Calculations on Cd2SiTe4 (I-4) (start: r²SCAN) with GW (G0W0 from r2SCAN) yield a calculated Eg of 2.10 eV.

With DFT-r2SCAN, we obtain for the (114) surface of NiPtS2 (I4122) (no spin) a surface energy per unit area of 0.96 J m-2.

With DFT-r2SCAN, we obtain for FeDyB4 (Cmmm) (remark: 4f moments left out) a site magnetic moment (max.) of 1.63 Bohr magnetons, a magnetization of 0.30 T, an unsigned degree of spin polarisation at EF of 11 % and a magnetic energy difference ΔE = E_other − EFM (lowest-energy other order) of 7 meV per magnetic atom.

Calculations on LiMg2Be8AlN8 (C2/m) with DFT-HSE06 yield a D_calc of 3.07 g/cc and a decomposition energy ΔEd (compound minus competing phases) of 19 meV per atom.